alpha-GaN, copper atom occupying a gallium lattice site (CuGa), charge -1, spin 1/2, about Cs symmetry, nucleus: Ga with 4 N at 1.92 to 1.97 Å, 3.14 Å from the atom with the most spin by HSE06 hybrid DFT => ⁶⁹Ga quadrupolar coupling constant CQ -9.31 MHz, quadrupole asymmetry parameter 0.89, Voronoi spin population of the atom 0.002 electrons, atomic s spin population ρs (PAW sphere) -0.001 electrons, integrated p spin density inside the atomic PAW sphere -0.001 electrons, d-orbital spin population in the atom's PAW sphere 0.002 electrons
InGaZnO₄ (P2/m), nitrogen–nitrogen defect pair (NO–NO), Ga and Zn ordered in rows, charge +3, spin 1/2, on the O site with 2 Ga and 2 Zn at a mean 1.99 Å and the O site with 1 Ga and 3 In at a mean 2.15 Å, about Cs symmetry, nucleus: Ga with 3 O at 1.80 to 1.83 Å and 1 N at 1.98 Å, 2.47 Å from the atom with the most spin by r2SCAN on HSE06 geometries (remark: the sign means little, as η is near 1) => ⁶⁹Ga quadrupolar coupling constant CQ 40.4 MHz
monoclinic Ga₂O₃, nitrogen–vacancy defect pair (NO–VGa), charge -1, spin 1/2, on the Ga site with 4 O at a mean 1.84 Å and the O site with 3 Ga at a mean 1.87 Å, about C1 symmetry, nucleus: Ga with 6 O at 1.89 to 2.14 Å, 4.28 Å from the atom with the most spin by r2SCAN on HSE06 geometries (remark: this charge is never the stable one) => ⁶⁹Ga quadrupolar coupling constant CQ 25.7 MHz, Voronoi spin population of the atom 0.002 electrons